First-principles data

r2SCAN with semicore states gives an O atom (bonded to 1 Ga and 2 Zn at 1.83 to 1.96 Å) in InGaZnO4 (amorphous) (undefected host, quenched structure no. 2) (remark: such values missed their lab check; a learned potential made the glass) a C_Q(¹⁷O) of 5.10 MHz.